{"compound": "MgO", "space_group": "Fm-3m", "system": "N on O's site next to a vacancy of Mg, charge +1, spin 1, about Cs symmetry, nucleus: Mg with 6 O at 2.03 to 2.26 Å, 2.81 Å from the atom with the most spin, mean of 2 alike", "method": "DD-PBE0 on HSE06 geometries", "remark": "the isotropic part lacks core polarization", "isotropic ²⁵Mg hyperfine coupling a [MHz]": -1.03, "axial ²⁵Mg hyperfine coupling b (A∥ = a + 2b) [MHz]": -0.27}
{"compound": "α-Al2O3", "system": "Mg_Al-Mg_Al pair, charge +1, spin 3/2, about C1 symmetry, nucleus: Mg with 6 O at 1.94 to 2.18 Å, part of the defect, 1.99 Å from the atom with the most spin", "method": "r²SCAN on HSE06 geometries", "remark": "the ground state is unsure; the isotropic part lacks core polarization", "isotropic ²⁵Mg hyperfine coupling a [MHz]": 1.95, "axial ²⁵Mg hyperfine coupling b (A∥ = a + 2b) [MHz]": -0.23}